Computed values

- HgZn4S3Se2 in R3m: Stillinger-Weber (force field) polycrystalline shear modulus in the Voigt-Reuss-Hill approximation 27.93 GPa, isotropic Young's modulus in the Voigt–Reuss–Hill (VRH) scheme 74.79 GPa, elastic constant C11 110.1 GPa, elastic constant C12 56.33 GPa, elastic constant C13 58.18 GPa, elastic constant C33 132.7 GPa
- intermetallic Ir3RhAl4 in No. 229: DFT-PBE polycrystalline shear modulus in the Voigt-Reuss-Hill approximation 103.0 GPa, isotropic Young's modulus in the Voigt–Reuss–Hill (VRH) scheme 267.7 GPa, elastic constant C11 326.9 GPa, elastic constant C12 169.7 GPa, elastic constant C44 123.5 GPa, Poisson's ratio (Voigt–Reuss–Hill average) 0.299
- In3PAs2 in I-4m2: DFT-PBEsol polycrystalline shear modulus in the Voigt-Reuss-Hill approximation 27.92 GPa, isotropic Young's modulus in the Voigt–Reuss–Hill (VRH) scheme 72.32 GPa, elastic constant C11 102.2 GPa, elastic constant C12 28.03 GPa, elastic constant C13 46.65 GPa, elastic constant C33 82.65 GPa
- Al3AsPSb in No. 8: MACE-MPA-0 (machine-learned potential) polycrystalline shear modulus in the Voigt-Reuss-Hill approximation 34.42 GPa, isotropic Young's modulus in the Voigt–Reuss–Hill (VRH) scheme 89.42 GPa
- intermetallic MoRu2Co in No. 187: MACE-MPA-0 (machine-learned potential) polycrystalline shear modulus in the Voigt-Reuss-Hill approximation 106.2 GPa, isotropic Young's modulus in the Voigt–Reuss–Hill (VRH) scheme 283.6 GPa, elastic constant C11 427.5 GPa, elastic constant C12 216.1 GPa, elastic constant C13 199.5 GPa, elastic constant C33 495.2 GPa
- ScGaAl2N4 (scandium gallium aluminum nitride) in No. 6: DFT-PBE polycrystalline shear modulus in the Voigt-Reuss-Hill approximation 81.41 GPa, isotropic Young's modulus in the Voigt–Reuss–Hill (VRH) scheme 210.5 GPa, Poisson's ratio (Voigt–Reuss–Hill average) 0.293, longitudinal wave velocity of the polycrystalline aggregate 8.411 km/s, S-wave velocity of the polycrystalline material 4.554 km/s
- intermetallic Sr3Hf3Al16 in No. 12: PET-OMAD-S (machine-learned potential) polycrystalline shear modulus in the Voigt-Reuss-Hill approximation 37.73 GPa, isotropic Young's modulus in the Voigt–Reuss–Hill (VRH) scheme 95.10 GPa, Poisson's ratio (Voigt–Reuss–Hill average) 0.260, longitudinal wave velocity of the polycrystalline aggregate 5.024 km/s, S-wave velocity of the polycrystalline material 2.860 km/s, Debye temperature ΘD from the average sound velocity 347.9 K
- Tl2Te5 (thallium telluride) in No. 87: PET-OMat-S (machine-learned potential) polycrystalline shear modulus in the Voigt-Reuss-Hill approximation 10.54 GPa, isotropic Young's modulus in the Voigt–Reuss–Hill (VRH) scheme 26.34 GPa, elastic constant C11 29.02 GPa, elastic constant C12 3.92 GPa, elastic constant C13 14.42 GPa, elastic constant C33 44.64 GPa
- LiAl5S8 (lithium aluminum sulfide) in No. 216: AM05 polycrystalline shear modulus in the Voigt-Reuss-Hill approximation 39.31 GPa, isotropic Young's modulus in the Voigt–Reuss–Hill (VRH) scheme 100.9 GPa, elastic constant C11 107.5 GPa, elastic constant C12 62.41 GPa, elastic constant C44 57.05 GPa
- intermetallic Ta3W5 in No. 47: MACE-MPA-0 (machine-learned potential) polycrystalline shear modulus in the Voigt-Reuss-Hill approximation 114.6 GPa, isotropic Young's modulus in the Voigt–Reuss–Hill (VRH) scheme 307.4 GPa, Poisson's ratio (Voigt–Reuss–Hill average) 0.341, longitudinal wave velocity of the polycrystalline aggregate 5.118 km/s, S-wave velocity of the polycrystalline material 2.515 km/s, Debye temperature ΘD from the average sound velocity 328.7 K
- ordered SnSe0.2Te0.8 in No. 139: rev-vdW-DF2 polycrystalline shear modulus in the Voigt-Reuss-Hill approximation 27.44 GPa, isotropic Young's modulus in the Voigt–Reuss–Hill (VRH) scheme 67.60 GPa, elastic constant C11 76.88 GPa, elastic constant C12 44.03 GPa, elastic constant C13 4.46 GPa, elastic constant C33 118.2 GPa
- intermetallic CrCuInAl in No. 99: PET-OMat-S (machine-learned potential) (remark: not the ground state) polycrystalline shear modulus in the Voigt-Reuss-Hill approximation 48.12 GPa, isotropic Young's modulus in the Voigt–Reuss–Hill (VRH) scheme 123.9 GPa, elastic constant C11 155.9 GPa, elastic constant C12 56.10 GPa, elastic constant C13 80.27 GPa, elastic constant C33 128.3 GPa